First-principles data

| crystal | symmetry | functional | average volume per atom [Å^3/atom] |
|---|---|---|---|
| Ti9O | C2/m | DFT-PBE | 16 |